DFT results

NaNi4P3 (P4/mmm)
functional: DFT (r2SCAN)
E_f: -0.6 eV/atom

LiHfPd (P4/nmm)
functional: DFT (r2SCAN)
E_f: -0.5 eV/atom

Ti4CO5 (C2/m)
functional: DFT (r2SCAN)
E_f: -2.8 eV/atom

Li4BaBi2 (R-3m)
functional: r2SCAN+rVV10
E_f: -0.8 eV/atom

NaAl(SO4)2 (C2/m)
functional: r2SCAN+rVV10
E_f: -2.1 eV/atom

Rb2CrF6 (I4/mmm)
functional: DFT (r2SCAN)
E_f: -3.0 eV/atom

In2GeSe (I-42d)
functional: DFT (r2SCAN)
E_f: -0.3 eV/atom

GdV2O4 (I41/amd)
functional: hybrid DFT (HSE06)
E_f: -3.0 eV/atom

SmMnSi (P4/nmm)
functional: DFT (r2SCAN)
E_f: -0.6 eV/atom

CaCu2O4 (I41/a)
functional: r2SCAN+rVV10
E_f: -1.6 eV/atom

CoMnN2 (R-3m)
functional: DFT (r2SCAN)
E_f: -0.2 eV/atom

MnGe (P213)
functional: DFT (r2SCAN)
E_f: -0.1 eV/atom